DFT results

Task: estimate the r2SCAN+rVV10 result for WMoO6 [Pc] (remark: without LO-TO splitting).
Answer: highest zone-center phonon 1042 cm⁻¹

Task: estimate the DFT-r2SCAN result for Cs4Pb3F10 [Pc] (remark: without LO-TO splitting).
Answer: highest zone-center phonon 406 cm⁻¹

Task: estimate the r2SCAN+rVV10 result for CuSb5S8 [P-1] (remark: without LO-TO splitting).
Answer: highest zone-center phonon 341 cm⁻¹

Task: estimate the DFT-r2SCAN result for Ag2TaVO6 [Pmc2_1] (remark: without LO-TO splitting).
Answer: highest zone-center phonon 909 cm⁻¹

Task: estimate the DFT-r2SCAN result for ThTiO4 [I4_1/a] (remark: without LO-TO splitting).
Answer: highest zone-center phonon 754 cm⁻¹

Q: What does r2SCAN+rVV10 give for Li2BrO2(ClO2) [Cm] (remark: without LO-TO splitting)?
A: The highest zone-center phonon is 873 cm⁻¹.

Task: estimate the DFT-r2SCAN result for Mg2TiSiO6 [R3] (remark: without LO-TO splitting).
Answer: highest zone-center phonon 739 cm⁻¹

Q: What does DFT-r2SCAN give for sodium metagermanate (Na2GeO3) [Cmc2_1] (remark: without LO-TO splitting)?
A: The highest zone-center phonon is 802 cm⁻¹.

Task: estimate the DFT-r2SCAN result for potassium iodate (KIO3) [Cm] (remark: without LO-TO splitting).
Answer: highest zone-center phonon 798 cm⁻¹

Q: What does r2SCAN+rVV10 give for Rb2KAs [Fm-3m] (remark: without LO-TO splitting)?
A: The highest zone-center phonon is 104 cm⁻¹.

Task: estimate the r2SCAN+rVV10 result for Na2Ge3P3 [C2/m] (remark: without LO-TO splitting).
Answer: highest zone-center phonon 388 cm⁻¹

Q: What does DFT-r2SCAN give for AgTaO3 [Cc] (remark: without LO-TO splitting)?
A: The highest zone-center phonon is 828 cm⁻¹.

Q: What does r2SCAN+rVV10 give for CsCuTe [P63/mmc] (remark: without LO-TO splitting)?
A: The highest zone-center phonon is 174 cm⁻¹.

Q: What does DFT-r2SCAN give for KCaIrH6 [F-43m] (remark: without LO-TO splitting)?
A: The highest zone-center phonon is 2052 cm⁻¹.

Task: estimate the r2SCAN+rVV10 result for Na2B2Se7 [C2/c] (remark: without LO-TO splitting).
Answer: highest zone-center phonon 681 cm⁻¹

Q: What does DFT-r2SCAN give for Cs2Bi2ZrO6 [R-3m] (remark: without LO-TO splitting)?
A: The highest zone-center phonon is 655 cm⁻¹.

Task: estimate the DFT-r2SCAN result for RbBe2F5 [C2] (remark: without LO-TO splitting).
Answer: highest zone-center phonon 968 cm⁻¹

Q: What does DFT-r2SCAN give for Sc2UO5F2 [Cmmm] (remark: without LO-TO splitting)?
A: The highest zone-center phonon is 769 cm⁻¹.

Q: What does DFT-r2SCAN give for cubic perovskite barium lithium fluoride (remark: without LO-TO splitting)?
A: The highest zone-center phonon is 378 cm⁻¹.

Q: What does r2SCAN+rVV10 give for rubidium fluoroborate (RbBF4) [I4_1/amd] (remark: without LO-TO splitting)?
A: The highest zone-center phonon is 1072 cm⁻¹.

Q: What does DFT-r2SCAN give for Ra2MgF6 [I4/mmm] (remark: without LO-TO splitting)?
A: The highest zone-center phonon is 554 cm⁻¹.

Q: What does r2SCAN+rVV10 give for Rb3NbTe4 [P-42_1c] (remark: without LO-TO splitting)?
A: The highest zone-center phonon is 263 cm⁻¹.

Task: estimate the r2SCAN+rVV10 result for Li2HgSeI2 [Cmc2_1] (remark: without LO-TO splitting).
Answer: highest zone-center phonon 325 cm⁻¹

Q: What does DFT-r2SCAN give for BaLaCuS3 [P21/m] (remark: without LO-TO splitting)?
A: The highest zone-center phonon is 296 cm⁻¹.